DFT results

Formula, Symmetry, System, Method, "Migration barrier for interstitial Cu along the easiest path, by a learned potential [eV]"
Mn2In2O7, Fd-3m, "ion: Cu, by: interstitial, directions: 1", a learned potential (on structures that it relaxed and DFT didn't), 1.391
cubic LaAlO3, "Pm-3m, #221", "ion: Cu, by: interstitial, directions: 1", a learned potential (on structures that it relaxed and DFT didn't), 1.06